Calculated properties

rev-vdW-DF2 predicts that Ru(cyclo[C(CHCH3)CHCHCHCH]) adsorbed on Ru(10-11) has a shortest adsorbate-surface Ru-Ru bond length of 2.36 Å, a shortest C–Ru bond length between adsorbate and surface of 2.16 Å, a length of the Ru–C bond in the adsorbed state of 2.15 Å and a longest intra-adsorbate C-C bond length of 1.52 Å.